DFT-LDA run on Ruddlesden–Popper (RP) compound Sr2TiO4, I4/mmm film, (001) orientation, biaxial strain of -1%, a ≤ b along the ideal Ruddlesden-Popper axes (remark: the same calculation in r2SCAN+rVV10 missed its lab check; r2SCAN+rVV10 missed a lab check of how strain shifts anatase's soft mode) finished: frequency of the soft mode polarized along a = 160 cm-1, soft phonon frequency for polarization along b = 160 cm-1, soft phonon frequency for polarization along c = 223 cm-1, fraction of the a-axis ionic permittivity due to the soft mode = 0.54, proportion of the ionic dielectric response along b arising from the soft phonon = 0.54, fractional soft-mode contribution to ε_ion along c = 0.32
r2SCAN meta-GGA run on Cu2YSi2 (space group I4/mmm) finished: cell length a = 3.963 Å, c-axis lattice parameter = 9.912 Å
LAK on r²SCAN geometries run on P-4m2 Si3Ge doped with 1.5×10²¹ cm⁻³ Al (4.17% of the Si sites), ordered alloy, periodic array of neutral dopants, site beside 2 Si and 2 Ge, at the undoped r2SCAN lattice, site symmetry mm2, no spin-orbit coupling (remark: not checked against measurements; another form is close in energy, and other methods may prefer it) finished: p/N_A = 1
scalar-relativistic PBE0 run on nickel–cadmium neutral-atom pair in isolation, zero of energy at infinitely separated atoms, lowest electronic state obtained (remark: not checked against measurements) finished: two-body interaction energy at 0.3 Å separation = 8458.2 eV, two-body interaction energy at 0.35 Å separation = 5688.4 eV, two-body interaction energy at 0.4 Å separation = 3953.7 eV, two-body interaction energy at 0.45 Å separation = 2849.5 eV, two-body interaction energy at 0.5 Å separation = 2065.5 eV, two-body interaction energy at 0.6 Å separation = 1081.2 eV
transition-state theory on rev-vdW-DF2//r²SCAN+rVV10 (no better than guessing on published processes) run on uncovered Ru(0001) compared with hydroxyl-covered monoclinic ZrO2(-111), bridging OH density 4.5 nm⁻², initial uptake of RuO4 with no inhibitor, at 10 Pa precursor (remark: this method missed its lab check on sticking probabilities; first steps on ideal surfaces, not a film's selectivity; the limits are for a further step that takes 1 s or no time; this approach missed its lab check on selectivity; uptake on Ru(0001) may be too high) finished: minimum log10 ratio of the uptake rate on Ru(0001) to that on ZrO2 at 150 °C = 2.5, minimum log10 ratio of the uptake rate on Ru(0001) to that on ZrO2 at 250 °C = 2.8, minimum log10 ratio of the uptake rate on Ru(0001) to that on ZrO2 at 350 °C = 3.0, upper limit of log10 of the uptake rate on Ru(0001) over that on ZrO2 at 150 °C = 7.3, upper limit of log10 of the uptake rate on Ru(0001) over that on ZrO2 at 250 °C = 9.2, upper limit of log10 of the uptake rate on Ru(0001) over that on ZrO2 at 350 °C = 10.4
rev-vdW-DF2//r²SCAN+rVV10 run on HF on a fluorinated bixbyite Y2O3(111) slab with 3.1 F in bridging sites per nm², coverage 0.52 per nm², reacted: split into F (on Y) and H (on O), 1 F-H bond opened (remark: not checked against measurements; other products may be lower) finished: energy change on reactive adsorption of the gas-phase molecule (negative if exothermic) = -2.18 eV
RPBE on rescaled r²SCAN geometries run on AlRu (space group Pm-3m), freestanding 2.95 nm thick membrane with (110) surface orientation, made, 14-monolayer film, J ∥ [1-10], 300 K (remark: not checked against measurements; functionals differ widely on its moments) finished: width-normalized ballistic conductance = 35.1 G₀/nm, ballistic conductance per unit area = 0.911 ×10¹⁵ S/m², ballistic conductance per unit area relative to bulk = 0.686, conductivity relative to bulk at the same constant relaxation time = 0.566
r²SCAN+rVV10 run on initially bare monoclinic HfO2(-111), after adsorbing 6.9 HCl per nm², 1.31 nm² cell (remark: a rebuilt layer, which a real surface needn't reach) finished: mean Bader charge per added hydrogen atom bonded to 1 O = 0.63 e, mean H-O bond distance for added H coordinated to 1 O = 0.990 Å
harmonic transition-state theory on RPBE//rev-vdW-DF2 run on the reaction Mo(NH2)F5* + H* → Mo(NH2)F4* + HF* on Mo/N-terminated β-Mo2N(001) finished: log10 of the forward rate constant in s⁻¹ at 200 °C, per site at unit coverages = -3.2, log10 of the forward rate constant in s⁻¹ at 300 °C, per site at unit coverages = -0.5, log10 of the forward rate constant in s⁻¹ at 400 °C, per site at unit coverages = 1.4, base-10 logarithm of the per-site reverse rate constant in s⁻¹ at 300 °C and unit coverages = -6.3
TASK run on Si dangling bond (backed by two Ge and one O) with added O near the interface of HfO2/SiO2 on Si0.75Ge0.25(001) strained to Si, 0.4-Å depth in Si0.75Ge0.25 relative to interface 4, where the lower (001) face of Si0.75Ge0.25 meets SiO2 (remark: one site in one model; one charge is only metastable; a lower structure may be missing; the passivant also bonds to other atoms; includes a wider rearrangement of the stack; the same calculation in HSE06 missed its lab check) finished: trap energy E_T − E_V for the 0/-1 transition, with respect to the Si0.75Ge0.25 valence band = -0.28 eV
optB88-vdW//rev-vdW-DF2 run on the reaction CH3OH* → CH2OH* + H* on Mo(110) precovered with 2.7 CH2CHCH2 per nm², 1.12 nm² cell (remark: the same calculation in rev-vdW-DF2 missed its lab check on clean surfaces' barriers) finished: barrier height from the adsorbed reactant to the transition state = 0.91 eV, E_TS − E(separately adsorbed products) = 1.21 eV, change in transition-state energy from the clean surface, with both energies relative to the gas = 0.30 eV
rev-vdW-DF2 run on reaction HCl* → Cl* + H* on Ni/Si-terminated NiSi(010) (axes b < a < c) (remark: this method missed its lab check) finished: barrier height from the adsorbed reactant to the transition state = 0.07 eV, transition-state energy referenced to the vapour-phase reactant = -0.16 eV
HSE06 on r²SCAN+rVV10 geometries run on polar o-phase HfO2 (Pca2_1) doped with Sc on 6.25% of cation sites, with 1.56% of the O sites vacant for charge compensation and a further 1.56% vacant uncompensated, zero stress, single Hf30Sc2O62 SQS, homogeneous polarization switching via the tetragonal phase (remark: not checked against measurements) finished: ferroelectric switching energy barrier = 65.9 meV per formula unit
r2SCAN meta-GGA run on amorphous oxide with a metal composition of In:Ga:Zn = 3:1:1, O atom (bonded to 1 In and 3 Zn; 3.18 Å from the defect) at an O vacancy (charge 0; the missing O was bonded to 3 In; nearest metals In at 1.7 Å, In at 2.0 Å, In at 2.6 Å, Zn at 3.3 Å and In at 3.6 Å) (remark: such values missed their lab check; a learned potential made the glass) finished: nuclear quadrupole coupling constant C_Q of ¹⁷O = -3.41 MHz, electric-field-gradient (EFG) asymmetry η = 0.66
r2SCAN meta-GGA run on low-density amorphous InGaZnO4 (5.24 g/cm³), O atom (bonded to 2 Ga and 1 Zn; 2.59 Å from the defect) at an O vacancy holding one H (charge -1; as H on metal; the missing O was bonded to 2 Ga and 1 Zn; nearest metals Ga at 1.7 Å, Ga at 1.8 Å, Zn at 3.1 Å, Zn at 3.3 Å and In at 3.4 Å) (remark: not checked against measurements; a learned potential made the glass; metals trap two of the electrons, and in HSE06 such forms are almost never as stable as charge +1; without the cell's charged background, about 0.2 eV higher per unit of positive charge; with the core hole its sign may differ) finished: initial-state contribution to the O 1s binding energy shift from the average over O atoms in the defect-free film = 0.46 eV, initial-state chemical shift of the O 1s XPS binding energy from the same atom's defect-free value = 0.36 eV
r²SCAN (VASP) run on Al3Sc (space group Pm-3m), Sc on Al's site at the antiphase boundary on (111), with a shift of 1/2[1-10] finished: defect relaxation volume away from the fault, in the bulk-like region = 11.3 Å^3